DFT results

- hydrogenated amorphous carbon (a-C:H) with 36% H (modelled as C96H54), reaction C=C + HCl → C(Cl)-CH of one molecule with one C=C bond, at one 1.32 Å bond picked as typical, with the attacked C bonded to 3 C, and the double bond's other C to 3 C at angles of 116° and 126° to the bond, in the product: r2SCAN+rVV10 (remark: the glass is a bond-switching model) Bader charge on the attacked C atom 0.08 e, Bader net atomic charge of the double bond's other C 0.00 e, AIM charge on the chlorine atom from the reactant molecule -0.29 e, Bader charge on the transferred H atom 0.06 e